Computed values

1. bare Si(100), with buckled dimers (p(2×2)), one impact of a neutral 25 eV Xe atom, incident along the normal, aimed at a point 0.1 Å from the highest Si atom, on a line that passes 0.10 Å from Si at the top and 1.82 Å from Si 1.4 Å below the top, slab at 0 K: r2SCAN molecular dynamics (remark: one trajectory, not a mean) r_min(projectile–Si) over the trajectory 2.06 Å, maximum Si recoil energy in the slab 9.44 eV